Computed values

crystal & space group & theory & shear elastic modulus [GPa] & Young's modulus E [GPa] \\
\hline
hexagonal Zr$_{3}$Ti$_{2}$ZnSb$_{3}$ & P6$_{3}$/mcm & r2SCAN+rVV10 & 81 & 200 \\